DFT results

Compound, System, Functional, Remark, WF [eV], Φ(modified) − Φ(unmodified) [eV]
"bare Cu(110) following bromine adsorption, 16.7 × 10¹⁴ cm⁻² Br added", cell area 0.72 nm², RPBE//r2SCAN+rVV10, "a rebuilt layer, which a real surface needn't reach; r2SCAN+rVV10 missed its lab check on level shifts", 5.63, 1.33